Calculated properties

compound	symmetry	case	method	remark	result
Li9Si4	P63/mmc	-	DFT (r2SCAN)	-	computed bandgap energy 0.00 eV
AgInSn	P3m1	-	PET-OMAD-S (machine-learned potential)	without LO-TO splitting	highest Γ-point phonon frequency 138 cm⁻¹
ZnBi2Se4	R-3m	2D sheet, N = 2 layers	LDA+U	-	computed bandgap energy 0.45 eV
(001)-oriented VNbSe4 surface	P21/c	film thickness 11.5 Å	hybrid DFT (HSE06)	-	computed bandgap energy 0.00 eV
(010)-oriented Li2VMoO4 surface	C2/m	film thickness 4.1 Å	DFT-PBEsol	-	mean distance to the closest neighbouring atom 1.938 angstrom; slab thickness between the outermost nuclei 2.860 angstrom; shortest interatomic contact 1.893 angstrom
rock-salt HfN	Fm-3m	neutral N vacancy, 32-atom cell	DFT (LDA)	-	density of electronic states g(E) within roughly 0.4 eV on either side of the Fermi level 0.323 states/eV per atom
NiCuAl2	P4/mmm	-	PET-OMat-S (machine-learned potential)	-	incompressibility 137 GPa
HfVPd2Ni4Ge4	I4mm	-	SevenNet-l3i5 (machine-learned potential)	-	ΔEf -0.45 eV per atom
Ru4Ir	P-3m1	Mn on the Ru site (Mn_Ru) (site 3 of 4), with 4.17% manganese	DFT-PBE	-	density of electronic states g(E) within roughly 0.4 eV on either side of the Fermi level 0.894 states/eV per atom; spin polarization P close to the Fermi level 0.06 %; net spin magnetisation per cell 0.466 Bohr magnetons; max. atomic spin moment ms 0.959 Bohr magnetons
(111)-oriented NaTl-type LiZn surface	-	film thickness 7.1 Å	DFT (r2SCAN)	-	computed bandgap energy 0.00 eV
(110)-oriented B2 TiOs surface	-	film thickness 8.7 Å	DFT-PBE	-	density of electronic states g(E) within roughly 0.2 eV on either side of the Fermi level 0.693 states/eV per atom
Ag3Na5O4	I4/mmm	neutral Na vacancy (V_Na) (10-fold site), 24-site supercell, all Δμ = 0 relative to the elemental phases	PBE+D3	doubtful: it includes the strain energy of another functional's geometry	defect formation energy 2.30 eV
BiSbS3	P21/m	sheet, 2 layers	HSE06@PBE	-	computed Eg (direct) 1.160 eV
PbSi5	P3m1	(11-20) surface, 8.0 Å film	DFT-PBEsol	-	surface energy per unit area 1.06 J/m2
BaLa2HfO6	P21/c	-	DFT-PBEsol	-	lattice parameter a 5.852 angstrom; lattice parameter b 6.343 angstrom; c-axis length 10.44 angstrom; ρ 7.079 g/cc; mean distance to the closest neighbouring atom 2.185 angstrom; cell angle beta (conventional cell) 123.4 deg
Ti4CN	Cmmm	-	PET-MAD-S 1.6 (machine-learned potential)	-	average volume per atom 12.7 Å3/atom